{"compound": "BiSbNb2O8", "space_group": "I-4", "method": "r2SCAN meta-GGA", "remark": "doubtful: the cell and its end members may not have kept one structure", "energy of mixing from BiNbO4 and SbNbO4 in the I41/a structure [meV/atom]": 2.254}